r²SCAN+rVV10 predicts that Cl2 adsorbed on amorphous SiO2 with 4.1 OH per nm² (coverage 0.69 per nm², intact) (remark: this method missed its lab check; one small patch, and a learned potential made the glass; the surface is metastable, as it has a lower form) has an electronic adsorption energy ΔE_ads, exothermic negative of -0.46 eV.